DFT results

formula, symmetry, theory, shear modulus [GPa], Young's modulus [GPa]
Nb5Rh, C2/m, DFT-r2SCAN, 67, 179